Task: estimate the r2SCAN molecular dynamics result for the recoil ejection of Cl from the surface of initially bare Cu(100), then modified (added Cl: 3.9 per nm²) (kick along the outward normal to the Cl atom, which has 4 Cl-Cu bonds to the surface and is outermost, 1.01 nm² cell at 0 K, one trajectory after a recoil of 3.758 eV) (remark: the fragment may still share charge with the slab where its flight was stopped).
Answer: rise of the Cl (at 13.26 fs) 0.58 Å, rise of the Cl (at 24.61 fs) 1.03 Å, rise of the Cl (at 40.57 fs) 1.56 Å, rise of the Cl (at 60.02 fs) 2.09 Å and rise of the Cl (at 79.22 fs) 2.53 Å

Task: estimate the r2SCAN molecular dynamics result for the recoil ejection of Cl from the surface of surface obtained by adding 1.4 Cl atoms per nm² to the bare (100) face of TiN (single recoil event of 4.477 eV, outermost Cl knocked outward at 0° to the surface normal, 1 Cl-Ti bond to the substrate, 0.71 nm² supercell at 0 K) (remark: the fragment may still share charge with the slab where its flight was stopped).
Answer: rise of the Cl (at 10.5 fs) 0.50 Å, rise of the Cl (at 22.88 fs) 1.04 Å, rise of the Cl (at 37.06 fs) 1.57 Å, rise of the Cl (at 50.33 fs) 2.02 Å and rise of the Cl (at 67.17 fs) 2.54 Å

Task: estimate the r2SCAN molecular dynamics result for the recoil ejection of Cl from the surface of Cl-modified Si(100) (13.5 Cl atoms/nm² added to the clean p(2×2) buckled-dimer surface) (single recoil event of 5.748 eV, outermost Cl knocked outward at 0° to the surface normal, 1 Cl-Si bond to the substrate, 1.18 nm² supercell at 0 K).
Answer: rise of the Cl (at 9.63 fs) 0.52 Å, rise of the Cl (at 21.14 fs) 1.05 Å, rise of the Cl (at 35.3 fs) 1.57 Å, rise of the Cl (at 50.11 fs) 2.00 Å, rise of the Cl (at 72.48 fs) 2.50 Å and rise of the Cl (at 104.28 fs) 3.04 Å

Task: estimate the r2SCAN molecular dynamics result for the recoil ejection of Cl from the surface of α-cristobalite SiO2(101) with 4.9 single silanols per nm², then modified (added HCl: 1.2 per nm²) (kick along the outward normal to the Cl atom, which has no covalent bonds to the surface and is outermost, 1.63 nm² cell at 0 K, one trajectory after a recoil of 6.161 eV).
Answer: rise of the Cl (at 8.8 fs) 0.50 Å, rise of the Cl (at 19.3 fs) 1.08 Å, rise of the Cl (at 28.3 fs) 1.54 Å, rise of the Cl (at 38.8 fs) 2.04 Å, rise of the Cl (at 49.3 fs) 2.51 Å and rise of the Cl (at 61.3 fs) 3.03 Å